Calculations on SnZrTiSe6 [R3] with r²SCAN+rVV10 yield a formation enthalpy of -1.04 eV/atom.
With PBEsol, we obtain for PtIrLa [Imma] a formation enthalpy of -0.87 eV/atom.
With r²SCAN+D3(BJ)-ATM+SOC, we obtain for Na2SCl4IBr [I4] a formation enthalpy of -1.02 eV/atom.
Calculations on WVSiGe3 [Cm] with PET-OMAD-S (machine-learned potential) yield a formation enthalpy of -0.20 eV/atom.
With BEEF-vdW, we obtain for NiZr2Si2 [Immm] a formation enthalpy of -0.89 eV/atom.
With HSE06, we obtain for YPtP [P-6m2] a formation enthalpy of -1.58 eV/atom.
With rSCAN, we obtain for CsHSe [P21/m] (remark: doubtful: it includes the strain energy of another functional's geometry) a formation enthalpy of -0.82 eV/atom. Measurements on CsHSe (Pm-3m) find a formation enthalpy of -36.7 kcal/mol (298 K).
Calculations on SnNiPdTi [F-43m] with OFR2 yield a formation enthalpy of -0.48 eV/atom.
Calculations on BiBaK [F-43m] with r²SCAN yield a formation enthalpy of -0.89 eV/atom.
Calculations on Au5Hf [P-62m] with PET-OMat-S (machine-learned potential) yield a formation enthalpy of -0.33 eV/atom.
With vdW-DF3-opt2, we obtain for ordered Hf0.5Zr0.5Ag [P4mm] a formation enthalpy of -0.15 eV/atom.
With LDA, we obtain for Cd3MgSTe3 [R3m] a formation enthalpy of -0.49 eV/atom.